Crystal & Space group & Case & Method & Remark & Result \\
\hline
BaCaNb$_2$O$_6$ & P4/mmm, tetragonal & ε_[100] = +2.25%, uniaxial & r2SCAN meta-GGA & - & volume 13.4 Å^3/atom \\
LaAlGa$_2$O$_6$ & R3, rhombohedral & - & AM05 & - & hole effective mass m$_h$* harmonically averaged over directions 1.957 m_e \\
CuInSSe & Cc, monoclinic & - & SevenNet-0 (machine-learned potential) & - & Hill-averaged shear modulus G$_H$ 16.72 GPa; Hill Young's modulus E$_H$ 45.34 GPa \\
GeSi5 & P3m1 & -2% biaxial strain in the (0001) plane & GFN1-xTB (tight binding) & doubtful: the gap is so narrow that the bands may be inverted & hole effective mass m$_h$* harmonically averaged over directions 0.364 m_e \\
half-Heusler YPtBi & - & ε_[111] = +2%, uniaxial & optB88-vdW & - & volume 25.9 Å^3/atom \\
Ga$_5$Al$_2$SbAs$_6$ & R3m, rhombohedral & at 6 GPa & DFT-LDA & doubtful: the gap is so narrow that the bands may be crossed or inverted & calculated bandgap energy 0.12 eV \\
VSn$_2$ & Fddd, orthorhombic & - & DFT-LDA & - & DOS within ~0.4 eV of E$_F$ 0.688 states/eV per atom \\
CdGeSi2O7 & C2 & same cell size and shape as CdSnSi2O7 & PBE0 & - & calculated direct band gap 4.299 eV \\
YAlO$_3$ & Cc, monoclinic & - & WC & doubtful & hole effective mass m$_h$* harmonically averaged over directions 2.548 m_e \\
Cu$_3$BiP$_2$Cl$_2$ & Fmm2, orthorhombic & - & GGA-PBE & doubtful & hole effective mass m$_h$* harmonically averaged over directions 0.864 m_e \\
WMoS4 & - & sheet, +6% uniaxial strain in its plane, at right angles to a shortest lattice vector, other dimensions held & GGA-PBEsol & - & mean nearest-neighbor separation 2.402 Å; thickness t measured between outermost atomic centres 3.060 Å; shortest center-to-vertex distance in the S coordination polyhedron 2.400 Å; distance from S to its farthest first-shell neighbor 2.454 Å \\
CdCuV$_2$O$_7$ & C2, monoclinic & - & DFT-LDA & - & E$_f$ -2.03 eV/atom \\
CoNiSi4 & P4/mmm & -3% biaxial strain in the (001) plane & SevenNet-0 (machine-learned potential) & without LO-TO splitting & highest Γ-point phonon frequency 352 1/cm \\
Sn$_3$SiO$_8$ & Cmmm, orthorhombic & at 20 GPa & AM05 & - & hole effective mass m$_h$* harmonically averaged over directions 1.415 m_e \\
Si3C2Ge & C2221 & - & MACE-MPA-0 (machine-learned potential) & - & E$_f$ 0.17 eV/atom \\
SnNF & F-43m, cubic & - & GGA-PBE & doubtful: it includes the strain energy of another functional's geometry & E$_f$ -0.66 eV/atom \\